Task: estimate the HSE06 result for the (001) surface of FeCr2S4 (space group C2/m) (5.1 Å film) (remark: doubtful: it includes the strain energy of another functional's geometry).
Answer: surface energy 1.40 J/m²

Q: What does r2SCAN+D3(BJ)-ATM give for the (110) surface of Mg2NbPd3 (space group P4/mmm) (10.3 Å film)?
A: The surface energy is 1.76 J/m².

Q: What does LDA give for the (100) facet of orthorhombic Hf2AlSi2 (space group Immm, orthorhombic) (7.7-Å-thick slab) (remark: doubtful: it includes the strain energy of another functional's geometry)?
A: The surface energy is 2.06 J/m².

Task: estimate the PBEsol result for the (111) facet of cubic CoCu2 (space group Fm-3m, cubic) (12.5-Å-thick slab).
Answer: surface energy 1.20 J/m²

Task: estimate the Stillinger-Weber (force field) result for the (010) facet of monoclinic Cd2Zn3Se2Te3 (space group Cm, monoclinic) (8.6-Å-thick slab).
Answer: surface energy 0.74 J/m²

Task: estimate the PET-MAD-S 1.6 (machine-learned potential) result for the (010) facet of orthorhombic MgHg2S3 (space group Imm2, orthorhombic) (6.1-Å-thick slab).
Answer: surface energy 0.31 J/m²

Q: What does PBEsol give for the (100) facet of tetragonal NbVO5 (space group P4/nmm, tetragonal) (13.5-Å-thick slab)?
A: The surface energy is 0.65 J/m².

Task: estimate the r2SCAN result for the (100) facet of orthorhombic CaPd2Sn (space group Pna2_1, orthorhombic) (11.2-Å-thick slab).
Answer: surface energy 1.01 J/m²

Q: What does r2SCAN give for the (11-20) facet of hexagonal MoAs (molybdenum monoarsenide) (space group P-6m2, hexagonal) (6.6-Å-thick slab)?
A: The surface energy is 1.92 J/m².

Task: estimate the r2SCAN+D3(BJ) result for the (110) facet of monoclinic MgGa2GeO6 (space group C2/c, monoclinic) (12.9-Å-thick slab).
Answer: surface energy 1.28 J/m²

Task: estimate the PET-OMat-S (machine-learned potential) result for the (11-20) facet of rhombohedral Cs4KH5 (space group R-3m, rhombohedral) (4.3-Å-thick slab).
Answer: surface energy 0.15 J/m²

Task: estimate the LDA result for the (100) surface of CoCrAs2 (space group Pmn21) (6.9 Å film) (remark: doubtful: it includes the strain energy of another functional's geometry).
Answer: surface energy 1.48 J/m²

Q: What does PBEsol give for the (001) facet of orthorhombic TaCuGe (space group Pnma, orthorhombic) (3.7-Å-thick slab)?
A: The surface energy is 2.04 J/m².

Task: estimate the PBEsol result for the (110) facet of tetragonal ScTi4Ir5 (space group P4/mmm, tetragonal) (4.2-Å-thick slab).
Answer: surface energy 2.25 J/m²

Q: What does PBEsol give for the (010) facet of monoclinic Pt3S4Te2 (space group C2/m, monoclinic) (11.3-Å-thick slab)?
A: The surface energy is 0.83 J/m².

Task: estimate the PBEsol result for the (100) facet of orthorhombic TlIn4I5 (space group Immm, orthorhombic) (7.2-Å-thick slab).
Answer: surface energy 0.19 J/m²

Task: estimate the r2SCAN result for the (001) facet of tetragonal TaTi4C5 (space group I4/m, tetragonal) (4.3-Å-thick slab).
Answer: surface energy 1.97 J/m²

Task: estimate the MACE-MPA-0 (machine-learned potential) result for the (11-20) surface of Cd2HgZn2Se5 (space group R3m) (8.3 Å film).
Answer: surface energy 0.20 J/m²

Task: estimate the PBEsol result for the (110) facet of cubic TaVRuAl (space group F-43m, cubic) (6.6-Å-thick slab).
Answer: surface energy 2.53 J/m²

Task: estimate the PBEsol result for the (111) facet of cubic Sc3Ga (space group Pm-3m, cubic) (10.0-Å-thick slab).
Answer: surface energy 1.36 J/m²

Q: What does MACE-MPA-0 (machine-learned potential) give for the (10-10) surface of Ru3Ir2Co (space group P-3m1) (6.9 Å film)?
A: The surface energy is 2.72 J/m².

Q: What does TM give for the (001) surface of SrNbO3 (space group Pnma) (11.3 Å film) (remark: doubtful: it includes the strain energy of another functional's geometry)?
A: The surface energy is 1.51 J/m².

Task: estimate the BLYP result for the (11-20) facet of hexagonal In (indium metal) (space group P6_3/m, hexagonal) (8.8-Å-thick slab) (remark: doubtful: it includes the strain energy of another functional's geometry).
Answer: surface energy 0.06 J/m²
In the lab, In (phase not stated) shows a mean surface energy of 0.674 J/m² (high temperature, printed temperature unit doubtful).

Task: estimate the SOGGA result for the (100) surface of La2SnO (space group P4/nmm) (9.4 Å film) (remark: doubtful: it includes the strain energy of another functional's geometry).
Answer: surface energy 1.02 J/m²